Task: estimate the rev-vdW-DF2 result for the reaction Ru(dmpd)2* → Ru(CH3C(CH)CHC(CH2)CH3)(dmpd)* + H* on Ru(0001) precovered with 5.0 H per nm² (1.59 nm² cell, dmpd: 2,4-dimethylpentadienyl) (remark: the search may have missed a lower arrangement of the layer).
Answer: C–H distance in the transition state, breaking bond 1.56 Å, magnitude of the TS imaginary frequency with the slab atoms held fixed 734 cm-1, q_Bader(ads) at the TS -0.17 e and zero-point energy contribution to the forward activation barrier -0.15 eV